Task: estimate the r²SCAN+D3(BJ)-ATM result for the (100) surface of NaBTiO4 in I-4 (7.4 Å film).
Answer: VBM depth below vacuum 5.45 eV

Q: What does mTASK give for a rock-salt strontium polonide(110) slab (t_film = 11.9 Å)?
A: The VBM depth below vacuum is 3.87 eV.

Task: estimate the HSE result for the (100) surface of InGa4As5 in I-4m2 (8.1 Å film).
Answer: VBM depth below vacuum 5.30 eV

Task: estimate the SCAN+rVV10 result for an alpha-tin(311) slab in Fd3̄m, No. 227 (5.9 Å film with H-terminated surfaces).
Answer: VBM depth below vacuum 5.11 eV

Q: What does GGA-PBEsol give for a La₂OSe₂(110) slab in Cmc2₁, No. 36 (t_film = 4.0 Å)?
A: The VBM depth below vacuum is 4.45 eV.

Task: estimate the r²SCAN result for an ytterbium orthovanadate(100) slab in I4₁/amd, No. 141 (t_film = 7.0 Å) (remark: doubtful).
Answer: VBM depth below vacuum 7.38 eV

Q: What does r²SCAN give for a stannite-type Cu₂HgGeTe₄(100) slab (t_film = 15.3 Å)?
A: The VBM depth below vacuum is 4.78 eV.

Q: What does r²SCAN+D3(BJ) give for a 2D form of Bi₂S₂Te in R3m, No. 160 (1L) (remark: doubtful)?
A: The VBM depth below vacuum is 6.53 eV.

Task: estimate the HISS+SOC result for a Ta₂SnO₆(110) slab in C2/m, No. 12 (t_film = 7.1 Å).
Answer: VBM depth below vacuum 6.66 eV

Task: estimate the HSE result for the (100) face of dreyerite (bismuth vanadate) (t_film = 3.7 Å).
Answer: VBM depth below vacuum 8.23 eV

Q: What does r²SCAN give for a 2D form of CaO₄Cl₂?
A: The VBM depth below vacuum is 5.09 eV.

Task: estimate the GGA-PBEsol result for a 2D form of WSTe in P6₃mc, No. 186 (2 layers thick) (remark: doubtful).
Answer: VBM depth below vacuum 3.23 eV